Computed values

a single In adatom on Al(100) | r2SCAN+rVV10 | energy change on exchange with a surface atom 0.526 eV